Calculated properties

LDA predicts that Ba2 O4 Sn1 in Fddd, No. 70 (remark: doubtful: it includes the strain energy of another functional's geometry) has a formation enthalpy of -2.6 eV atom⁻¹.

r²SCAN predicts that Ag1 Cu7 in P-6m2, No. 187 has a formation enthalpy of 0.1 eV atom⁻¹.

GGA-PBEsol gives Co1 Fe4 Ni3 in Fmm2, No. 42 (remark: not the ground state) a formation enthalpy of 0.0 eV atom⁻¹.

LDA predicts that S2 Se2 Sn1 W1 in P-6m2, No. 187 has a formation enthalpy of -0.4 eV atom⁻¹.

SevenNet-l3i5 (machine-learned potential) predicts that Ag4 Pd5 in I4/m, No. 87 has a formation enthalpy of 0.0 eV atom⁻¹.

RPA@r²SCAN predicts that B2 Mg1 O4 in I4/m, No. 87 has a formation enthalpy of -2.6 eV atom⁻¹.

RPA@r²SCAN predicts that C1 V1 in P6<sub>3</sub>/mmc, No. 194 (starting from the NiAs-type structure) (remark: doubtful: it includes the strain energy of another functional's geometry) has a formation enthalpy of -0.2 eV atom⁻¹. As measured, C1 V1 (Fm-3m) has a formation enthalpy of -24.35 kcal/mol (298 K, sample of questionable purity and stoichiometry, combustion calorimetry).

PET-MAD-S 1.6 (machine-learned potential) gives Au1 Ga2 Zn1 in Cmcm, No. 63 a formation enthalpy of -0.1 eV atom⁻¹.